{"compound": "K2AgSb", "space_group": "Cmcm", "method": "DFT-PBE", "static k value": 12.6}